We ran GGA-PBEsol on Cd2ZnSe3 (I-4m2) and found that its Debye temperature Θ_D from the average sound velocity is 205.3 K.
We ran GGA-PBEsol on ZrTa2C3 (Immm) and found that its Debye temperature Θ_D from the average sound velocity is 626.7 K.
We ran PET-OMAD-S (machine-learned potential) on Ga2AlAs3 (I-4m2) and found that its Debye temperature Θ_D from the average sound velocity is 325.1 K.
When ordered In0.5Sc0.5N (R3m) is calculated with GGA-PBEsol, the Debye temperature Θ_D from the average sound velocity is 402.4 K.
When YScGaN3 (P3m1) is calculated with GGA-PBEsol, the Debye temperature Θ_D from the average sound velocity is 544.0 K.
We ran GGA-PBEsol on K4HBr3 (Pm-3m) and found that its Debye temperature Θ_D from the average sound velocity is 189.9 K.
When TaAs2 (I4/mmm) is calculated with r²SCAN, the Debye temperature Θ_D from the average sound velocity is 363.9 K.
We ran GGA-PBEsol on AgCuAl (P3m1) and found that its Debye temperature Θ_D from the average sound velocity is 312.9 K.
When Ga2BAs2Sb (I-4m2) is calculated with GGA-PBEsol, the Debye temperature Θ_D from the average sound velocity is 331.4 K.
We ran GGA-PBEsol on L10 AuCu (P4/mmm) and found that its Debye temperature Θ_D from the average sound velocity is 215.3 K.
When ZrTaSi2 (R-3m) is calculated with GGA-PBEsol, the Debye temperature Θ_D from the average sound velocity is 353.4 K.
We ran GGA-PBEsol on RuPdSi2 (P4/mmm) and found that its Debye temperature Θ_D from the average sound velocity is 374.7 K.
We ran GGA-PBE on In2ScN3 (P-3m1) and found that its Debye temperature Θ_D from the average sound velocity is 538.4 K.
We ran GGA-PBEsol on ilmenite-type MgGeO3 (P = 8 GPa) and found that its Debye temperature Θ_D from the average sound velocity is 729.6 K.
We ran GGA-PBE on BeHgZnTe3 (P3m1) and found that its Debye temperature Θ_D from the average sound velocity is 195.7 K.
Measurements on Ta (Im-3m) find a Debye temperature of 245 K (representative value). When Ta (Im-3m) is calculated with GGA-PBE, the Debye temperature Θ_D from the average sound velocity is 256.7 K.
When ordered Ba0.75Sr0.25O (Pm-3m) is calculated with GGA-PBEsol, the Debye temperature Θ_D from the average sound velocity is 324.3 K.
We ran GGA-PBEsol on GaBP2 (P-4m2) and found that its Debye temperature Θ_D from the average sound velocity is 618.9 K.
We ran r²SCAN on CuTaW2 (P4mm) and found that its Debye temperature Θ_D from the average sound velocity is 340.8 K.
We ran PET-OMAD-S (machine-learned potential) on B3N2P (Imm2) and found that its Debye temperature Θ_D from the average sound velocity is 1338 K.
When SiGe (P-3m1) (+3.6% uniaxial strain along [0001]) is calculated with GGA-PBEsol, the Debye temperature Θ_D from the average sound velocity is 430.8 K.
We ran GGA-PBEsol on TaN (P63/mmc) and found that its Debye temperature Θ_D from the average sound velocity is 579.6 K.
When Ti2CO (R-3m) is calculated with GGA-PBEsol, the Debye temperature Θ_D from the average sound velocity is 817.3 K.
Measurements on MgCu2 (C15, Fd-3m) find a Debye temperature of 332 K. We ran r²SCAN on MgCu2 (P6/mmm) and found that its Debye temperature Θ_D from the average sound velocity is 359.9 K.
We ran LDA on ordered Cs0.5Rb0.5I (P4/mmm) and found that its Debye temperature Θ_D from the average sound velocity is 107.5 K and its RbI–CsI mixing energy (Fm-3m endmembers as reference) is 10.79 meV/atom.
We ran GGA-PBEsol on monoclinic ZrO2 (P21/c) (at 3 GPa) and found that its Debye temperature Θ_D from the average sound velocity is 584.1 K.
When AgAlTe2 (I-42d) is calculated with GGA-PBEsol, the Debye temperature Θ_D from the average sound velocity is 194.1 K.
We ran GGA-PBEsol on chalcopyrite Ga0.5Al0.5As and found that its Debye temperature Θ_D from the average sound velocity is 353.2 K.
We ran GGA-PBEsol on anhydrite (CaSO4) (Cmcm) and found that its Debye temperature Θ_D from the average sound velocity is 467.5 K.
We ran GGA-PBEsol on RuCuTi2 (P4/mmm) and found that its Debye temperature Θ_D from the average sound velocity is 410.8 K.
When ZrSi2-type HfSi2 is calculated with GGA-PBEsol, the Debye temperature Θ_D from the average sound velocity is 462.2 K.
When Cu3AgO2 (R-3m) is calculated with GGA-PBEsol, the Debye temperature Θ_D from the average sound velocity is 179.4 K.